Computed values

interstitial O near the interface of SiO2 with Al0.25Ga0.75N of either polarity, 2.4 Å into the Al0.25Ga0.75N from interface 2, the N face, (000-1), of Al0.25Ga0.75N against SiO2, bonded to 2 Al + 2 Ga at charge +2, bonded to 2 Al + 1 Ga at charge -2 / r²SCAN (remark: one site in one model; includes a wider rearrangement of the stack; the defect moves or rebonds away from this site; its depth differs with its charge; the same calculation in HSE06 missed its lab check) / effective correlation energy U (negative for negative-U behavior), charge state +1 -0.24 eV / effective correlation energy U (negative for negative-U behavior), charge state 0 1.28 eV
Ga_As defect near the interface between Al2O3 and As-terminated GaAs(001), 9.4 Å into the GaAs from interface 2, the lower As-terminated (001) face of GaAs against Al2O3, at a site bonded to 4 Ga / HISS (remark: one site in one model; not converged with the cell's size; the same calculation in HSE06 missed its lab check) / effective correlation energy U (negative for negative-U behavior), charge state +1 0.27 eV / effective correlation energy U (negative for negative-U behavior), charge state 0 0.47 eV / effective correlation energy U (negative for negative-U behavior), charge state -1 0.32 eV
As vacancy near the interface of pseudomorphic Al0.25Ga0.75As on GaAs(001), 6.4-Å depth into GaAs relative to interface 1, bonded to 4 Ga atoms / HSE06 (remark: one site in one model; this method missed its lab check) / effective correlation energy U (negative for negative-U behavior), charge state +2 -0.32 eV / effective correlation energy U (negative for negative-U behavior), charge state +1 0.98 eV / effective correlation energy U (negative for negative-U behavior), charge state 0 -0.15 eV
interstitial C near the interface of HfO2/SiO2 on Si(001) (model 2), 0.1 Å into the amorphous SiO2 from interface 3, the second interface of SiO2 with HfO2, bonded to 2 O + 1 Si at charge +2, bonded to 1 Hf + 1 O + 1 Si at charge -1 / HSE06 (remark: one site in one model; includes a wider rearrangement of the stack; not converged with the cell's size; this method missed its lab check) / effective correlation energy U (negative for negative-U behavior), charge state +1 -0.14 eV / effective correlation energy U (negative for negative-U behavior), charge state 0 0.58 eV
N vacancy near the interface of Si3N4 on polar Al0.25Ga0.75N surfaces, depth 3.9 Å into Al0.25Ga0.75N from interface 1 (metal-face Al0.25Ga0.75N(0001)/Si3N4 interface), bonded to 4 Ga / r²SCAN (remark: one site in one model; the same calculation in HSE06 missed its lab check) / effective correlation energy U (negative for negative-U behavior), charge state +2 -0.03 eV / effective correlation energy U (negative for negative-U behavior), charge state +1 2.29 eV / effective correlation energy U (negative for negative-U behavior), charge state 0 0.34 eV
interstitial H near the interface of SiO2 on GaN(1-100), 3.5 Å into the amorphous SiO2 from interface 2, bonded to 1 O at charge +1, bonded to 1 Si at charge -1 / HSE06 (remark: one site in one model; its depth differs with its charge; this method missed its lab check) / effective correlation energy U (negative for negative-U behavior), charge state 0 -3.20 eV
interstitial O atom in the vicinity of the a-HfO2/a-InGaZnO4 interface, 3.2 Å into the amorphous HfO2 from interface 2, bonded to 1 Hf + 1 O at charge +2, bonded to 1 Ga + 2 In + 1 Zn at charge -2 / HISS (remark: one site in one model; the defect moves or rebonds away from this site; not converged with the cell's size; its depth differs with its charge; the same calculation in HSE06 missed its lab check) / effective correlation energy U (negative for negative-U behavior), charge state +1 -1.15 eV / effective correlation energy U (negative for negative-U behavior), charge state -1 -2.09 eV
H interstitial near where HfO2 meets the (0001) face of GaN, HfO2 on N-face GaN(000-1), interface 2, 2.4 Å deep in the GaN, 1 N neighbours for q = +1, 3 Ga for q = -1 / TASK (remark: one site in one model; its depth differs with its charge; the same calculation in HSE06 missed its lab check) / effective correlation energy U (negative for negative-U behavior), charge state 0 -4.24 eV